DFT results

According to r2SCAN meta-GGA, an O atom (bonded to 1 Ga and 3 Zn at 1.84 to 2.14 Å) in a-InGaZnO4 (low density, 5.53 g/cc) (pristine, quenched model 4) (remark: such values missed their lab check; a learned potential made the glass) has a quadrupole coupling C_Q of ¹⁷O of -4.16 MHz and a field-gradient asymmetry η of 0.54.